MnAl2PbO6 [R3, no. 146]
functional: HSE06
remark: not the ground state
second-order elastic constant C44: 61.87 GPa
max. atomic spin moment m_s: 2.799 μ_B
Poisson's ratio (Voigt–Reuss–Hill average): 0.294
longitudinal sound velocity v_l (polycrystalline): 6.606 km s⁻¹
transverse sound velocity v_t of the polycrystalline aggregate: 3.569 km s⁻¹
Debye temperature from elastic constants: 545.4 K